Calculated properties

Formula	System	Method	Remark	Result
c-BN	(C(B) + Si(B)) complex, defect charge of 0	r²SCAN	such values missed their lab check	initial-state N 1s core-level binding energy shift relative to the pristine crystal for an atom 1.3 Å from the defect center 0.61 eV; N 1s BE(defective) − BE(pristine), initial state only, 2-atom mean for the lower-valued of 2 kinds of site at 2.0 Å from the defect centre 0.10 eV; mean N 1s BE shift vs. defect-free bulk in the initial-state approximation (2 atoms 2.0 Å from the defect centre, higher-valued of 2 groups at this distance) 1.01 eV; initial-state N 1s core-level binding energy shift relative to the pristine crystal for an atom 2.5 Å from the defect center 0.17 eV; initial-state N 1s core-level binding energy shift relative to the pristine crystal for an atom 2.6 Å from the defect center 0.14 eV; initial-state N 1s core-level binding energy shift relative to the pristine crystal for an atom 3.1 Å from the defect center -2.47 eV
beta-Si3N4	(C(Si) + Hf(Si)) complex, defect charge of -2	r²SCAN	such values missed their lab check	initial-state N 1s core-level binding energy shift relative to the pristine crystal for an atom 1.0 Å from the defect center -0.21 eV; initial-state N 1s core-level binding energy shift relative to the pristine crystal for an atom 2.0 Å from the defect center -0.30 eV; initial-state N 1s core-level binding energy shift relative to the pristine crystal for an atom 2.2 Å from the defect center -1.58 eV; initial-state N 1s core-level binding energy shift relative to the pristine crystal for an atom 2.5 Å from the defect center -3.35 eV; initial-state Si 2p core-level binding energy shift relative to the pristine crystal for an atom 2.7 Å from the defect center -1.09 eV; initial-state Si 2p core-level binding energy shift relative to the pristine crystal for an atom 2.8 Å from the defect center -0.65 eV
wurtzite AlN	(Ga(Al) + N(i)) complex, defect charge of +3	r²SCAN	such values missed their lab check	initial-state N 1s core-level binding energy shift relative to the pristine crystal for an atom 1.2 Å from the defect center 7.66 eV; initial-state N 1s core-level binding energy shift relative to the pristine crystal for an atom 1.6 Å from the defect center 7.49 eV; initial-state N 1s core-level binding energy shift relative to the pristine crystal for an atom 2.0 Å from the defect center 1.98 eV; initial-state N 1s core-level binding energy shift relative to the pristine crystal for an atom 2.4 Å from the defect center 1.90 eV; initial-state N 1s core-level binding energy shift relative to the pristine crystal for an atom 2.5 Å from the defect center 1.98 eV; initial-state N 1s core-level binding energy shift relative to the pristine crystal for an atom 2.8 Å from the defect center 1.56 eV
wurtzite GaN	Re(Ga), defect charge of 0	r²SCAN	such values missed their lab check	initial-state N 1s core-level binding-energy shift relative to the perfect crystal, averaged over 3 atoms 2.0 Å from the defect center 0.20 eV; initial-state N 1s core-level binding energy shift relative to the pristine crystal for an atom 2.1 Å from the defect center 0.14 eV; initial-state N 1s core-level binding energy shift relative to the pristine crystal for an atom 3.0 Å from the defect center 0.23 eV